DFT results

Within harmonic transition-state theory on RPBE//rev-vdW-DF2, the reaction RuCl2(CO)3* → RuCl(CO)3* + Cl* on Ru/Si-terminated CsCl-type RuSi(110) precovered with 5.1 Cl per nm² (0.97 nm² cell) (remark: the surface itself rearranges; the layer rearranges into a higher form than its reference, and a lower one may exist; may be too fast, as any rise to the separated fragments isn't counted) is found to have a log10 of the reaction probability per collision from the gas (300 °C, if the layer doesn't block it) of -12.7.